MgTaN2 (space group I41/amd), (101) slab, thickness t = 3.8 Å by HSEsol+SOC (remark: doubtful: it includes the strain energy of another functional's geometry) -> surface energy 2.66 J/m2
CsYMnBr6 (space group P312), (11-20) slab, thickness t = 7.0 Å by HISS (remark: doubtful: it includes the strain energy of another functional's geometry) -> surface energy 0.12 J/m2
MgNiIn (space group Pnma), (010) slab, thickness t = 4.3 Å by rev-vdW-DF2 (remark: doubtful) -> DOS near EF (about ±0.2 eV) 0.390 states/eV per atom
cesium hexafluorostannate (space group Fm-3m) by HSE12 -> calculated maximum gap around the Fermi energy 8.717 eV, calculated gap between the highest occupied and lowest unoccupied levels 8.717 eV
barium monoxide, (10-10)-oriented slab, thickness ≈ 8 Å, Sr substituted for the outermost Ba by rev-vdW-DF2 -> ionization potential 3.44 eV
InAl2BP4 (space group R3m), neutral O in an interstitial position (O_i), 32-atom cell, μi = μi(pure element) by r2SCAN+D3(BJ)-ATM -> E_f -3.70 eV
ordered Sc2Se1.5Te1.5 (space group C2/m) by GLLB-SC (remark: doubtful) -> electron effective mass 0.64 mₑ
CaZrO3 (space group R3c), (11-20) surface, 11.3 Å film by r²SCAN -> calculated lowest direct band-gap energy E_dir 4.380 eV
In2Al4As3Sb3 (space group P1), Sn substituting for As (next to 3 Al and 1 In), 1 in 6 by HSE06 -> ΔE_sub 1.83 eV
CrIr3 (space group Pm-3m), (111) slab, thickness t = 4.4 Å by BLYP (remark: doubtful) -> vacuum work function 4.59 eV
CdPo (space group F-43m), neutral Cd interstitial, 32-atom cell by PBEsol -> calculated gap between the highest occupied and lowest unoccupied levels 0.070 eV
Cd2SSe (space group I212121), neutral Se vacancy (site 1 of 2), 32-atom cell by DD-RSH-CAM -> calculated maximum gap around the Fermi energy 1.964 eV, calculated gap between the highest occupied and lowest unoccupied levels 1.964 eV
ScHf2Si2 (space group P4/mbm) by HSE03+SOC -> DOS near EF (about ±0.2 eV) 0.663 states/eV per atom
K3Sb2 (space group C2/c) by PET-OMAD-S (machine-learned potential) (remark: without LO-TO splitting) -> highest optical phonon frequency at Γ 180 1/cm
RhPtGe (space group F-43m), Ni substituting for Rh, 1 in 8 by r2SCAN+rVV10 -> ΔE_sub 0.54 eV
GaBSi4P2 (space group I-4) by PET-OMat-S+D3(BJ) (machine-learned potential) -> polycrystalline longitudinal elastic wave velocity vl 7.774 km s⁻¹, polycrystalline transverse sound velocity 4.597 km s⁻¹, Debye temperature from elastic constants 587.3 K
VNbO4 (space group I41/a), (001) slab, thickness t = 7.6 Å by r²SCAN -> magnetic moment per atom 0.33 μ_B/atom
BaCu8P4 (space group P-1), (100) surface, 10.1 Å film by HSE06 -> calculated band gap Eg 0.00 eV
ordered In0.375Ga0.625Te0.5Se0.5 (space group Pm), neutral Se-on-Te antisite (SeTe) (site 4 of 4), 32-atom cell, μi = μi(pure element) by rVV10 -> E_f -0.38 eV
ScCuZnAl (space group F-43m), Y at the Sc position (YSc), substituted fraction x = 1/8 by LDA -> DOS near EF (about ±0.4 eV) 0.292 states/eV per atom
TiAl5 (space group C2/m) by HSE06 -> DOS near EF (about ±0.2 eV) 0.512 states/eV per atom
Sr2NiCuP2 (space group P-6m2), (11-20) slab, thickness t = 4.0 Å by HSE06 (remark: doubtful: it includes the strain energy of another functional's geometry) -> surface energy 0.92 J/m2
ordered Si4Sn1.5Ge1.5C (space group C2) by PET-OMAD-S (machine-learned potential) -> Hill shear modulus 44.58 GPa, E_Hill 113.1 GPa, frequency of the highest optical mode at Γ in the computed cell 697.1 1/cm, alloy formation enthalpy from the Pmm2 parent compounds Si4CGe3 and Si4CSn3 20.02 meV/atom, Hill-averaged Poisson ratio 0.269, polycrystalline longitudinal elastic wave velocity vl 5.686 km s⁻¹
NbV3O10 (space group Pm) by rev-vdW-DF2 -> volume per atom 11.8 Å^3/atom